DFT results

1. CsNa₂Bi (Pmmn, no. 59), uniaxial strain ε = -1.5% along [010]: HSE12s theoretical Eg 0.40 eV
2. CdRhNiTl (F4̄3m, no. 216): HISS theoretical Eg 0.00 eV
3. CsPbInCl₆ (P312, no. 149), uniaxial strain ε = -1.6% along [112̄0]: HSE06 theoretical Eg 4.58 eV
4. SnPt2S2Se4 (C2/m): rVV10 (remark: doubtful: the gap is so narrow that the bands may be crossed or inverted) theoretical Eg 0.06 eV
5. Ca4Cd4SiGe3 (I4mm): HSE06 theoretical Eg 0.00 eV
6. BeZn₅SSe₅ (Pm, no. 6), under 0.5 GPa: B1WC theoretical Eg 2.63 eV
7. ZrSnO₄ (C2/c, no. 15): RS-DDH theoretical Eg 5.49 eV
8. Ga3B2As5 (Imm2): HSE06 theoretical Eg 1.27 eV